| Formula | Symmetry | Theory | Result | expt. |
|---|---|---|---|---|
| Np4As2Te | I-42d | GGA-PBE | mass per unit volume 11.70 g/cm³; energy relative to competing phases 107 meV per atom; E_coh 4.64 eV/atom; DOS at EF 3.29 per eV per atom | - |
| Hf5Pt3B | P6_3/mcm | r2SCAN+rVV10 | mass per unit volume 15.86 g/cm³; energy relative to competing phases 63 meV per atom; E_coh 7.40 eV/atom; DOS at EF 0.71 per eV per atom | - |
| Sc3Bi | P6_3/mmc | r2SCAN meta-GGA | mass per unit volume 6.05 g/cm³; energy relative to competing phases 122 meV per atom; E_coh 3.96 eV/atom; DOS at EF 0.65 per eV per atom | - |
| Co2VGa | Fm-3m | GGA-PBE | mass per unit volume 8.28 g/cm³; energy relative to competing phases -81 meV per atom; E_coh 4.82 eV/atom; DOS at EF 0.41 per eV per atom | - |
| europium orthosilicate | P2_1 | r2SCAN meta-GGA | mass per unit volume 6.42 g/cm³; E_coh 6.07 eV/atom | Eu2SiO4 (monoclinic, P21/c): density = 6.67 g/cm³ (single crystal, 293 K) |
| Th2Bi | P4/nmm | r2SCAN+rVV10 | mass per unit volume 11.65 g/cm³; E_coh 5.56 eV/atom; DOS at EF 0.98 per eV per atom | - |
| Ta3CN | P3m1 | r2SCAN meta-GGA | mass per unit volume 15.03 g/cm³; E_coh 8.09 eV/atom; DOS at EF 0.138 per eV per atom | - |
| K3Cu3Mn2O10 | Cm | r2SCAN+U | mass per unit volume 4.17 g/cm³; energy relative to competing phases -5 meV per atom | - |